Ru_2 cluster on α-cristobalite SiO2(101) functionalized with Cl at 4.9 per nm², most stable structure located, not reacted with the substrate by rev-vdW-DF2 (remark: the same calculation in r2SCAN+rVV10 missed its lab check; rests on an intact structure that is metastable against reacting with the surface; the flat form may be barely stable, or a saddle; its magnetic state differs between methods) => per-atom energy with the bulk metal as zero 4.96 eV, per-atom atomization energy of the supported cluster, to free atoms and the bare surface 2.20 eV